First-principles data

- thallium tin magnesium telluride Tl2SnMg2Te4 (space group #12): optB88-vdW (remark: doubtful: it includes the strain energy of another functional's geometry) E_f -0.55 eV/atom
- In3Na3S2Se4 (space group #12): HSE06 calculated bandgap 2.23 eV